Simulation summary

r2SCAN+SOC predicts that the Ba-Ag-Pd-Zn compound Ba2AgPd3Zn4 in #21 (remark: doubtful: it includes the strain energy of another functional's geometry) has a mixing enthalpy with respect to I4/mmm BaAg2Zn2 and I4/mmm BaPd2Zn2 of 8.654 meV per atom.